## MoRhCu₂ [No. 123], fixed TiRhCu₂ cell
DFT-HSE06 results
calculated bandgap: 0.0 eV

## Li₃OI [No. 221]
LC-ωPBE results
calculated bandgap: 10.6 eV

## Ba₂AuP [No. 160]
TASK results
calculated bandgap: 1.6 eV

## Cs2ZnSiTe4 [I-42m]
WC results
calculated bandgap: 1.2 eV

## YAgAs [P63/mmc]
HISS results
calculated bandgap: 0.0 eV

## MgZn5CdO7 [Cm]
DFT-HSE06 results
calculated bandgap: 2.3 eV

## hexagonal Co₃N, (112̄0) biaxial strain, ε = -2.25%
DFT-HSE06 results
remark: doubtful: the cell isn't fully relaxed
calculated bandgap: 0.0 eV

## PtCl₃I [No. 12]
HSE06+D3(BJ) results
remark: doubtful
calculated bandgap: 1.3 eV

## Ga₃NPAs [No. 156], external pressure of 5 GPa
vdW-DF-cx results
calculated bandgap: 0.0 eV

## Cd₄Zn₄S₅Se₃ [No. 160]
DFT-r2SCAN results
calculated bandgap: 1.2 eV

## Sr₂ScRuO₆ [No. 225], fixed Ba₂ScRuO₆ cell
WC results
calculated bandgap: 0.0 eV

## Sr₂IrH₅ [No. 107]
GW (G0W0@HSE06) results
calculated bandgap: 1.9 eV

## Ir₂CrGaO₈ [No. 71]
LDA+U results
calculated bandgap: 0.0 eV

## CaTi2Ir2 [I4/mmm], at 2.5 GPa
DFT-HSE06 results
calculated bandgap: 0.0 eV

## Ca2LaNbO6 [R3], +1% biaxial strain in the (0001) plane
r²SCANh results
calculated bandgap: 5.1 eV

## Sr₂Au₂CoO₂S₂ [No. 139]
DFT-PBEsol results
calculated bandgap: 0.0 eV

## Sc₃PdN [No. 140], fixed Sc₃PdO cell
HISS results
calculated bandgap: 0.0 eV

## In₂Te₅ [No. 87], (001) biaxial strain, ε = -4.5%
DFT-PBEsol results
calculated bandgap: 0.3 eV

## CuInSnTe3Se [P1]
DFT-HSE06 results
calculated bandgap: 1.1 eV

## Tl₂ZrCl₄IBr [No. 8]
DFT-PBEsol results
calculated bandgap: 2.4 eV

## SrSc₂TiO₆ [No. 164]
DFT-HSE06 results
calculated bandgap: 3.2 eV

## Ba₂NH [No. 164]
HISS+SOC results
calculated bandgap: 2.7 eV

## tetragonal KN₃, [100] axis strained uniaxially by -1%
evGW0@PBEsol results
calculated bandgap: 7.4 eV

## BeHg₃Te₄ [No. 121]
r²SCANh results
calculated bandgap: 0.9 eV